Simulation summary

1. monoclinic hafnium oxide (space group P21/c), W–vacancy defect pair (W_{Hf}–Va_{O}), charge +1, spin 1/2, on the O site with 4 Hf at a mean 2.20 Å, about C1 symmetry, nucleus: Hf with 7 O at 2.04 to 2.23 Å, 3.38 Å from the atom with the most spin: r²SCAN on HSE06 geometries spin density integrated over the atom's Voronoi cell 0.009 electrons
2. 4H-silicon carbide, interstitial Au atom, 4H polytype, charge +2, spin 1/2, about Cs symmetry, nucleus: C with 4 Si at 1.86 to 1.89 Å, 2.85 Å from the atom with the most spin, mean of 2 alike: r²SCAN on HSE06 geometries spin density integrated over the atom's Voronoi cell 0.046 electrons